First-principles data

## indium aluminum antimonide (InAl2Sb3) [P3m1, trigonal]
PBE+D3 results
remark: doubtful: it includes the strain energy of another functional's geometry
formation energy per atom: -0.15 eV per atom

## WMo2S3Se3 [Cm, monoclinic]
r2SCAN+D3(BJ) results
formation energy per atom: -0.86 eV per atom

## Sc4InAlGa2N8 [P2/m, monoclinic]
PBE results
remark: doubtful: it includes the strain energy of another functional's geometry
formation energy per atom: -1.16 eV per atom

## titanium molybdenum nitride (TiMoN) [I-4m2, tetragonal]
LDA results
remark: doubtful: it includes the strain energy of another functional's geometry
formation energy per atom: -1.12 eV per atom

## titanium vanadium carbide (TiVC2) [R-3m, rhombohedral]
PBE results
formation energy per atom: -0.68 eV per atom

## CrGeTe2 [Pnnm]
PET-OMat-S (machine-learned potential) results
formation energy per atom: 0.00 eV per atom

## lutetium nickel germanide (LuNi2Ge2) [I4/mmm, tetragonal]
MACE-MPA-0 (machine-learned potential) results
formation energy per atom: -0.65 eV per atom

## LaB6 [Pm-3m]
r2SCAN+rVV10 results
remark: doubtful: it includes the strain energy of another functional's geometry
formation energy per atom: -0.63 eV per atom
experiment: formation enthalpy = -400 kJ/mol (cubic hexaboride)

## MgCd2Hg3S6 [Cm]
r²SCAN results
formation energy per atom: -0.66 eV per atom

## Fe-Co-Ni-Al compound Fe4Co3NiAl8 [Pm-3m, cubic]
r²SCAN results
formation energy per atom: -0.37 eV per atom

## sodium palladium fluoride (Na2PdF4) [P21/c, monoclinic]
PBEsol results
formation energy per atom: -2.09 eV per atom

## VW2NbO8 [Pmmm]
r²SCAN results
remark: doubtful
formation energy per atom: -2.34 eV per atom

## tantalum niobium carbide (TaNbC2) [P-6m2, hexagonal]
PET-OMat-S (machine-learned potential) results
formation energy per atom: -0.19 eV per atom

## barium lanthanum niobium oxide (Ba2LaNbO6) [C2/m, monoclinic]
SevenNet-l3i5+D3(BJ) (machine-learned potential) results
formation energy per atom: -3.06 eV per atom

## Zn4ZrP2As2 [P4/mmm]
PBE results
remark: doubtful: it includes the strain energy of another functional's geometry
formation energy per atom: -0.24 eV per atom

## tungsten molybdenum selenide (WMo2Se6) [Cm, monoclinic]
PBE+D3(BJ) results
formation energy per atom: -0.64 eV per atom